formula	system	theory	remark	result
cyclo[CCCHCH(O)CH]_ad → CHCCCHCHO_ad on the (100) surface of Ir	-	RPBE//rev-vdW-DF2	not checked against measurements	ΔE of reaction with adsorbates at infinite separation -0.45 eV
glassy ZnSnO3	reaction Sn-O + HF → Sn-F + H-O of one molecule with one Sn-O bond, lowest found in a search over such bonds	r2SCAN+rVV10	this method missed its lab check on reaction energies; a learned potential made the glass; the search is unsure in glasses with a metal; the attacked bond doesn't fully break	ΔE_r with respect to the isolated gas molecule and the empty glass host (exothermic if < 0) -1.05 eV
reaction vtms* → Si(CH3)2(CHCH2)* + CH3* on Al/Cu-terminated θ-CuAl2(101)	vtms: vinyltrimethylsilane, SiC5H12	r2SCAN+rVV10//rev-vdW-DF2	not checked against measurements	ΔE of reaction with adsorbates at infinite separation 0.04 eV
otherwise H-terminated Ge(001)-(2×1)	reaction SiCl3* + H* → SiCl2* + HCl(g) (elimination from an adsorbed fragment; the group's Cl leaves with the other site's H, and its Si atom bonds to that site) at neighbouring atoms of two dimers in one row (Ge-SiCl3 and Ge-H), 2.56 nm² cell	rev-vdW-DF2//r2SCAN+rVV10	not checked against measurements	overall reaction energy, products separated 1.63 eV; surface reaction energy excluding product desorption 1.36 eV; energy of desorption of the gaseous product 0.27 eV
elementary step Hf(NH3)F* → Hf(NH3)* + F* at the Hf/N-terminated (100) surface of HfN	-	optB88-vdW//rev-vdW-DF2	this method puts whole depositions too far uphill	ΔE of reaction with adsorbates at infinite separation 0.59 eV
the reaction Ta(CH3O)5* → Ta(CH3O)4* + CH3O* on N-terminated ε-TaN(10-11)	-	rev-vdW-DF2	this method puts whole depositions too far uphill	ΔE of reaction with adsorbates at infinite separation -1.35 eV
Langmuir–Hinshelwood step cyclo[C(CHC)CH(O)CHCHCH](a) + O(a) → cyclo[C(CHC)CH(O)CHCCH](a) + OH(a) over Rh(100)	-	RPBE//rev-vdW-DF2	not checked against measurements	ΔE of reaction with adsorbates at infinite separation 0.51 eV
GaN(0001) at θ(Cl) = 0.75 ML with respect to top-layer Ga	ligand transfer Cl* + HCOOH → HCOO* + HCl, which hands HCOO to a top Ga atom (originally bonded to 3 N and 2 Cl), 1.05 nm² cell	RPBE//r2SCAN+rVV10	not checked against measurements; other bonds change too; the polar slab has an unscreened field; the product has a lower form	E_rxn, isolated reactants to isolated products 0.64 eV
HfO2 (amorphous, OH coverage 6.7 nm⁻²)	reaction O-H* + HfCp(NMe2)3 → O-Hf(C5H5)(NMe2)2* + HNMe2 (first ligand exchange), 1.19 nm² cell	RPBE//r2SCAN+rVV10	not checked against measurements; one patch of a glass that a learned potential made	E(separated products) − E(separated reactants) -0.60 eV; E(adsorbed products before desorption) − E(separated reactants) 0.38 eV; volatile by-product desorption energy -0.98 eV
Si(110), with one H on each top Si atom	etch step (*Si)(*SiH)SiBr2 + Br(g) → (*SiH)SiBr3 + *Si• (Br• breaking the Si-Si back bond; once the site has reacted with 1 HBr), 1.25 nm² cell	r2SCAN+rVV10	not checked against measurements; without the halogen atom's spin-orbit coupling	energy of reaction, separated reactants to product -2.78 eV
the reaction CH3OH* → CH3O* + H* on Mo(110) precovered with 4.5 N(CH3)2 per nm²	1.12 nm² cell	optB88-vdW//rev-vdW-DF2	not checked against measurements; the layer rearranges into a higher form than its reference, and a lower one may exist	ΔE of reaction with adsorbates at infinite separation -1.69 eV
reaction C2* → 2 C* on Al/Co-terminated CoAl(110) precovered with 3.3 I per nm²	0.91 nm² cell	r2SCAN+rVV10//rev-vdW-DF2	not checked against measurements; the slab's lower magnetic state isn't used	ΔE of reaction with adsorbates at infinite separation -0.49 eV
splitting of surface-bound MoNBr2 into surface-bound MoBr2 and one nitrogen adatom on the (001) face of beta-Mo2N terminated by molybdenum and nitrogen	-	rev-vdW-DF2	this method puts whole depositions too far uphill	ΔE of reaction with adsorbates at infinite separation -0.10 eV
LiF(100) surface	ligand transfer F* + SiBr(CH3)3 → Br* + SiF(CH3)3, which hands Br to a top Li atom (originally bonded to 5 F), 1.18 nm² cell	HSE06-D3(BJ)//r2SCAN+rVV10	not checked against measurements; the product has a lower form	E_rxn, isolated reactants to isolated products 1.29 eV; ΔE_des of the gaseous product 1.32 eV
step Si3H8* + Cl* → SiH3SiH2SiH2* + HCl* on Si-terminated CoSi2(111) at a pre-existing Cl coverage of 9.0 per nm²	1.12 nm² cell	rev-vdW-DF2	not checked against measurements; the surface itself rearranges; the layer rearranges into a higher form than its reference, and a lower one may exist; may include a further rebuilding of the surface	ΔE of reaction with adsorbates at infinite separation 0.59 eV
the reaction Al(Me-amd)(CH3)* → Al(CH3)* + Me-amd* on Al-terminated Ni2Al3(10-11)	Me-amd: N,N'-dimethylacetamidinate	RPBE//rev-vdW-DF2	this method puts whole depositions too far uphill	ΔE of reaction with adsorbates at infinite separation -0.49 eV
amorphous Ta2O5 with 4.7 OH per nm²	reaction O-H* + O-Ta(NMe2)4* → (O)2Ta(NMe2)3* + HNMe2 (later ligand exchange; following O-H* + Ta(NMe2)5 → O-Ta(NMe2)4* + HNMe2; the grafted Ta is bonded to one O and one OH of the surface), 1.27 nm² cell	r2SCAN+rVV10	not checked against measurements; one patch of a glass that a learned potential made	overall reaction energy, products separated 0.20 eV; reaction energy including product desorption, at the best site found -0.07 eV; surface reaction energy excluding product desorption -0.93 eV; energy of desorption of the gaseous product 1.13 eV
glassy La2Si2O7	reaction Si-O + HF → Si-F + H-O of one molecule with one Si-O bond, at one 1.64 Å bond picked for a low product, with the attacked Si bonded to 4 O, and the leaving O to 1 Si and 2 La at angles of 96° and 108° to the bond	PBE0-D3(BJ) on r2SCAN+rVV10 geometries	the same calculation in r2SCAN+rVV10 missed its lab check on reaction energies; a learned potential made the glass; other bonds change too; the search is unsure in glasses with a metal	ΔE_r with respect to the isolated gas molecule and the empty glass host (exothermic if < 0) -1.13 eV
α-AlF3(01-12) at its fivefold site	ligand transfer F* + SiCl4 → Cl* + SiFCl3, which hands Cl to a top Al atom (originally bonded to 5 F; already with 1 Cl in place of as many F), 1.92 nm² cell	ωB97M-V//r2SCAN+rVV10	not checked against measurements; other bonds change too; the ligand ends on another atom	E_rxn, isolated reactants to isolated products -0.22 eV; ΔE_des of the gaseous product 0.16 eV
TiO2 termination of the clean tetragonal SrTiO3(001) surface	etch step *OH + *OH → *O + H2O(g) (H2O forming from OH and a neighbouring OH; once the site has reacted with 2 HCl), 1.21 nm² cell	RPBE//r2SCAN+rVV10	not checked against measurements; other bonds change too; the initial surface may have a lower form	reaction energy with products at infinite separation, best site found 0.75 eV
hydrogenated amorphous silicon, with 10% H (modelled as H12Si108)	reaction Si-Si + H2S → Si-SH + H-Si of one molecule with one Si-Si bond, at one 2.29 Å bond picked as typical, with the attacked Si bonded to 1 H and 3 Si, and the leaving Si to 4 Si at angles of 103°, 113° and 123° to the bond	r2SCAN on r2SCAN+rVV10 geometries	the same calculation in r2SCAN+rVV10 missed its lab check on reaction energies; a learned potential made the glass; other bonds change too; some cells of the glass have a lower form; the attacked bond doesn't fully break	ΔE_r with respect to the isolated gas molecule and the empty glass host (exothermic if < 0) 1.66 eV
Zr(C2H4)Cl3(ads) → ZrCl3(ads) + C2H4(ads) on Al-terminated ZrAl3-type ZrAl3(110)	-	r2SCAN+rVV10//rev-vdW-DF2	this method puts whole depositions too far uphill	ΔE of reaction with adsorbates at infinite separation 0.71 eV
hydroxylated In2O3 (bixbyite) (111), 3.4 bridging OH/nm^2	reaction O-H* + O-In(NMe2)2* → (O)2In(NMe2)* + HNMe2 (later ligand exchange; following O-H* + In(NMe2)3 → O-In(NMe2)2* + HNMe2; the grafted In is bonded to two O of the surface), 1.78 nm² cell	rev-vdW-DF2//r2SCAN+rVV10	not checked against measurements	reaction energy including product desorption, at the best site found 1.27 eV; surface reaction energy excluding product desorption -0.05 eV
α-cristobalite SiO2(101) with 4.9 NH2 per nm²	etch step (*O)3Si(NH2) + HCl(g) → (*O)2SiCl(NH2) + *OH (HCl breaking the Si-O back bond), 1.63 nm² cell	rev-vdW-DF2//r2SCAN+rVV10	not checked against measurements; the surface is metastable, as it has a lower form	relative energy of the product (separated reactants = 0) 0.80 eV; product energy relative to the separated reactants at the best site found 0.15 eV
the reaction H2O* → OH* + H* on Al/Ru-terminated RuAl(110)	-	RPBE//rev-vdW-DF2	not checked against measurements	ΔE of reaction with adsorbates at infinite separation -0.63 eV
surface reaction SiH2Cl2* → SiHCl2* + H* on CoSi (100), Co/Si-terminated, carrying 1.9 EtCp per nm² beforehand	1.56 nm² cell	RPBE//rev-vdW-DF2	not checked against measurements; it may split as it lands	ΔE of reaction with adsorbates at infinite separation -0.09 eV
the reaction Cu(dmap)* → Cu(CH3N(CH3)CH2C(CH3)O)* + H* on Al/Cu-terminated η2-CuAl(001) (axes b < c < a)	dmap: 1-dimethylamino-2-propoxide	optB88-vdW//rev-vdW-DF2	this method puts whole depositions too far uphill	ΔE of reaction with adsorbates at infinite separation 0.33 eV
N2H4* → NH2NH* + H* on Ru(10-15) already carrying 5.9 × 10¹⁴ C2H5/cm²	1.35 nm² cell	r2SCAN+rVV10//rev-vdW-DF2	not checked against measurements; the layer rearranges into a lower form than its reference; the layer rearranges into a higher form than its reference, and a lower one may exist; the layer has a lower arrangement that the search missed; the search may have missed a lower arrangement of the layer	ΔE of reaction with adsorbates at infinite separation -0.81 eV
otherwise clean AlSb(110) surface	reaction H2(g) + Cl* → H* + HCl(g) (exchange with a surface group; the molecule's H atom bonds to the surface group's Cl atom, and the rest of the molecule stays on the surface) at a surface Al atom, a neighbouring Sb bears H, 1.61 nm² cell	HSE06-D3(BJ)//r2SCAN+rVV10	not checked against measurements	energy of reaction between isolated reactants and isolated products 1.56 eV
bare TiN(100)	etch step *NH2 + *NH → *N + NH3(g) (NH3 forming from NH2 and a neighbouring NH; once the site has reacted with 3 HBr), 1.16 nm² cell	r2SCAN+rVV10	not checked against measurements; the initial surface may have a lower form; the reference surface relaxed to a lower form	ΔE_rxn including desorption of the products 0.15 eV
glassy GeS2	reaction S-S + HCl → S-Cl + H-S of one molecule with one S-S bond, lowest found in a search over such bonds	r2SCAN+rVV10	this method missed its lab check on reaction energies; a learned potential made the glass	ΔE_r with respect to the isolated gas molecule and the empty glass host (exothermic if < 0) -0.28 eV
reaction Al(CH3CH(CH2)CH3)2(iPr-amd)* → Al(CH3CH(CH2)CH3)2* + iPr-amd* on Al-terminated NiAl(100)	iPr-amd: N,N'-diisopropylacetamidinate	r2SCAN+rVV10//rev-vdW-DF2	this method puts whole depositions too far uphill	ΔE of reaction with adsorbates at infinite separation -0.92 eV